sapphire (Al₂O₃), Rh interstitial defect, charge +1, spin 1, about S6 symmetry, nucleus: Al with 6 O at 1.85 to 1.97 Å, 6.61 Å from the atom with the most spin, mean of 6 alike by r2SCAN on HSE06 geometries (remark: the isotropic part lacks core polarization) -> a_iso(²⁷Al) 0.54 MHz, axial part b of the aluminum-27 hyperfine interaction (A∥ = A_iso + 2b) 0.11 MHz
F-covered bixbyite In₂O₃(111) with 10.1 F atoms per nm², etch step HF(g) → F (on 1 In) + H (on 1 O) (HF splitting its H-F bond, starting over In and O), surface area of 1.78 nm² per cell by rev-vdW-DF2//r2SCAN+rVV10 (remark: not checked against measurements; a higher saddle may lie on the way; the surface has many forms, and lower ones may exist) -> E(TS) − E(adsorbed state) 0.62 eV, transition state energy with respect to the separated reactants -0.32 eV, energy barrier for the back reaction 0.07 eV
amorphous In₂O₃ with one added In atom, charge q = +3, average of all cells by r²SCAN (remark: a learned potential made the glass) -> Bader charge of In at the start of migration 1.93 e, total spin magnetic moment at the initial NEB endpoint 0.0 μ_B, NN distance of In (initial state, IS, of the migration path) 2.04 Å, elastic strain energy of the glass network at the start of migration 3.71 eV
amorphous mixed oxide of indium, gallium and zinc in the atomic proportions 3:1:2, H atom (neighbours In at 1.90 Å (which has 5 O), In at 1.95 Å (5 O); nearest O at 2.47 and 2.50 Å) at interstitial H (charge -1; as H on metal; nearest metals In at 1.9 Å, In at 2.0 Å, Zn at 2.3 Å, Zn at 2.8 Å and In at 3.2 Å) by LAK on r2SCAN geometries (remark: such values missed their lab check, which had only other elements; a learned potential made the glass; usually not the lowest form at this charge; the sign means little, as η is near 1) -> ²H quadrupole coupling constant C_Q -0.036 MHz, EFG tensor asymmetry 0.92
bare Rh(111) surface, ordered monolayer of the thiol C11H24OS (R-SH → RS* + ½ H2, R = 11-hydroxyundecyl), packing density 4.02 molecules/nm², 1 per supercell by optB88-vdW on rev-vdW-DF2 geometries (remark: not checked against measurements; noisy by about 0.05 eV) -> bare-surface work function Φ_0 5.46 eV
one zinc atom on free-standing monolayer 1H-MoTe₂ with oxygen in place of one tellurium of the upper face, adsorption geometry, approach from the underside by r2SCAN+rVV10 (remark: this method missed its lab check) -> z coordinate relative to the sheet's mid-plane -4.58 Å
amorphous SiO₂ with 4.1 F/nm², etch step (*O)2SiF2 + F(g) → (*O)SiF3 + *O• (F• breaking the Si-O back bond, from the Si side; once the site has reacted with 1 HF), site with one Si atom initially bonded to two F (1.56, 1.57 Å) and two O (1.60, 1.60 Å), 1.45 nm² surface cell by ωB97M-V//r2SCAN+rVV10 with a CCSD(T) cluster correction (remark: not checked against measurements; one patch of a glass that a learned potential made; one site of one small amorphous model; the surface is metastable, as it has a lower form) -> E_ads before reaction (negative = bound) -0.10 eV, reaction energy ΔE_r from the isolated reactants to the product -0.81 eV
layered hexagonal phase of ZnS with a cadmium cation fraction of 4.17%, constrained to stay flat, cell and ions relaxed to zero stress, single Zn₄₆Cd₂S₄₈ SQS cell by GGA-PBEsol (remark: not checked against measurements) -> lattice parameter a 3.960 Å, c lattice parameter 5.698 Å
an N vacancy with added H near the interface of pseudomorphic Al0.25Ga0.75N on GaN(0001), 1.6 Å into the Al0.25Ga0.75N from interface 2, the N face, (000-1), of GaN against Al0.25Ga0.75N by r²SCAN (remark: one site in one model; a metastable level in HSE06; the same calculation in HSE06 missed its lab check) -> +1/0 trap level above the GaN valence band edge 1.48 eV
amorphous mixed oxide of indium, gallium and zinc in the atomic proportions 3:2:1, O atom (bonded to 2 Ga and 1 Zn; to 1 In, 2 Ga and 1 Zn without the defect; 3.15 Å from the defect) at an O vacancy holding one H (charge -1; as H on metal; the missing O was bonded to 2 In and 2 Ga; nearest metals Ga at 1.6 Å, In at 2.1 Å, Ga at 2.2 Å, In at 2.8 Å and Zn at 3.4 Å) by r²SCAN (remark: such values missed their lab check; a learned potential made the glass; it may ionize in a larger cell; metals trap two of the electrons, and in HSE06 such forms are almost never as stable as charge +1; the sign means little, as η is near 1) -> nuclear quadrupole coupling constant C_Q of ¹⁷O 3.58 MHz, EFG tensor asymmetry 0.93
single adsorbed Al atom on Al(111) surface-alloyed with Ag to 25% of the top layer by r2SCAN+rVV10 (remark: the added element's arrangement is assumed) -> exchange-reaction energy with a surface atom -0.011 eV
monoclinic HfO2 (space group P21/c), C on O's site next to a vacancy of O, on the O site with 4 Hf neighbours at a mean 2.20 Å and the O site with 3 Hf neighbours at a mean 2.08 Å, net spin 0 μB at charge +2 and 1 μB at charge +1, in a metastable form at charge +1 by DD-r2SCAN (remark: it has rearranged away from the named sites; one charge is never the lowest (negative U); one vibration describes it poorly; the host also self-traps holes; such values missed their lab check) -> photoluminescence linewidth at 0 K for recombination of a valence-band hole with the defect in charge state +1 0.49 eV
the third intermediate in the aqueous cleavage of the Si-Ge bond of SiH2(GeH3)-GeH3 (a cluster model of SiGe) by F⁻, 4 further explicit waters, etchant at 1 mol/L, associative path; at this point: with the bond broken and a new group on the center by ωB97M-V/SMD//B3LYP-D4 -> IAO partial charge of the central Si 0.94 e, leaving Ge atom charge (IAO) -0.41 e
zinc-blende GaAs (space group F4̄3m, No. 216), pair made of antisite As on the Ga sublattice and Mg on the Ga site, charge +1, atom: As with 3 Ga at 2.42 to 2.43 Å and 1 Mg at 2.53 Å, 2.5 Å from the defect by r2SCAN ΔSCF (remark: such values missed their lab check; one k-point can split like atoms by about 0.3 eV) -> change in arsenic 3d binding energy from its perfect-crystal value -0.32 eV, initial-state As 3d binding-energy shift with respect to the pristine crystal -0.38 eV, final-state term of the As 3d CLS (referenced to the defect-free bulk) 0.06 eV
Y at the coincidence interface of Cu(111) with bcc Ta(110), solute coverage 1 atom per 0.78 nm², 14:10 coincidence cell, 10.2° rotation, Ta strained 3.1% and -2.7% by r²SCAN (remark: not checked against measurements; an idealized interface, with no sites tried inside the Ta; the conductor would break within itself first) -> free-surface segregation energy E_seg (substitutional site in bulk Cu → Ta fracture surface, negative if bound) -1.24 eV
bare W(110), ordered monolayer of the phosphonic acid C11H23O3P (R-PO(OH)2 → RPO3H* + ½ H2, R = undec-10-enyl), 4.72 molecules per nm², 1 per cell by BEEF-vdW on rev-vdW-DF2 geometries (remark: this kind of calculation missed its lab check; such changes were mostly too negative) -> work function change upon coating -2.64 eV
bare Mo(110) surface, ordered monolayer of the phosphonic acid C11H26NO3P (R-PO(OH)2 → RPO3H* + ½ H2, R = 11-aminoundecyl), packing density 4.09 molecules/nm², 2 per supercell by optB88-vdW on rev-vdW-DF2 geometries (remark: not checked against measurements; noisy by about 0.05 eV) -> bare-surface work function Φ_0 4.85 eV
bare, unpassivated (001) surface of the C54 polymorph of TiSi₂, Cl atom (bonded to Mo, and to Ti of the surface; one of 4 alike) of intact adsorbed MoCl5, adsorbed at an areal density of 0.64/nm² by RPBE ΔSCF on r2SCAN+rVV10 geometries (remark: its lab check passed, but had no case like this; the thin slab distorts; the surface is metastable, as it has a lower form; at best metastable, as a reacted form is lower) -> Cl 2p3/2 core-level binding energy relative to E_F (calibrated against one experimental peak) 198.56 eV
Si (space group Fd3̄m, No. 227), (3 1 0) facet, stepped cleavage, slab 18.1 Å thick, in-plane lattice vectors of 10.18 and 10.18 Å at 115° to each other, top silicon atom of one face by r²SCAN -> q_Bader (lower of 2 distinct values) 0.24 e, Bader charge (higher of 2 distinct values) 0.31 e, shortest silicon–silicon separation, lesser of 2 distinct values 2.283 Å, d_min(Si-Si), higher of 2 distinct values 2.312 Å
monoclinic Ga₂O₃, pair made of Ca on the Ga site and a vacant O site, lowest formation energy configuration for each q by HSE (remark: the supercell may bias an open shell's anisotropy; not checked against measurements) -> lowest diagonal component of the elastic dipole tensor in its principal axes, for charge state +2 and a Fermi level at the valence band edge (positive if it swells the crystal) 2.4 eV, intermediate principal value of the elastic dipole tensor (positive = expansive) for charge state +2, Fermi level at the VBM 7.4 eV, most positive principal value of the elastic dipole tensor for charge state +2, Fermi level pinned at the VBM (positive for an expansive defect) 10.8 eV
β-Si₃N₄(0001) with NH₂ and NH coverages of 6.0 and 6.0 nm⁻², band of the scissor of NH2 bonded to Si (4 modes per cell) at the reacting site before the step Ru(chd)(CO)3 → Ru(chd)(CO)2* + CO (chd = 1,3-cyclohexadiene), in-plane cell area of 1.5 nm² by GGA-PBEsol (remark: such values missed their lab check in r2SCAN+rVV10) -> intensity-weighted average harmonic wavenumber 1444 cm⁻¹
reaction Si2Cl6* → 2 SiCl3* on Si-terminated tetragonal MoSi2(112) precovered with 3.2 PF3 per nm², in-plane cell area 1.24 nm² by harmonic transition-state theory on rev-vdW-DF2 (remark: this method missed its lab check on clean surfaces' barriers; an adsorbed state may be short-lived; a lower path may have been missed; only an estimate, as no saddle converged; may be too fast, as any rise to the separated fragments isn't counted) -> lg(k_fwd/s⁻¹) at 200 °C 6.5, lg(k_fwd/s⁻¹) at 300 °C 7.4, lg(k_fwd/s⁻¹) at 400 °C 8.1
amorphous mixed oxide of indium, gallium and zinc in the atomic proportions 2:3:1, O atom (bonded to 3 Ga; 3.16 Å from the defect) at an O vacancy (charge +2; the missing O was bonded to 1 In and 2 Ga; nearest metals In at 2.0 Å, Ga at 2.3 Å, Ga at 2.5 Å, Ga at 3.5 Å and Ga at 3.7 Å) by r²SCAN (remark: not checked against measurements; a learned potential made the glass; includes a lasting rearrangement of the glass; without the cell's charged background, about 0.2 eV higher per unit of positive charge; with the core hole its sign may differ) -> initial-state O 1s binding energy relative to the average for oxygen in the defect-free film -0.16 eV, O 1s binding energy shift without final-state effects, relative to the same atom in the absence of the defect -0.15 eV
Er-substituted Pbca Hf₀.₅Zr₀.₅O₂ (antipolar orthorhombic), Er/(all cations) = 6.25%, compensating O vacancy site fraction = 1.56%, epitaxially strained to the (111) plane of the polar phase at +2% biaxial strain, in its own lowest-energy orientation, single Hf₁₅Zr₁₅Er₂O₆₃ SQS by r2SCAN+rVV10 -> mean atomic charge of Er from Bader analysis 2.21 e, mean atomic charge of Hf from Bader analysis 2.73 e, mean atomic charge of Zr from Bader analysis 2.69 e, mean atomic charge of O from Bader analysis -1.36 e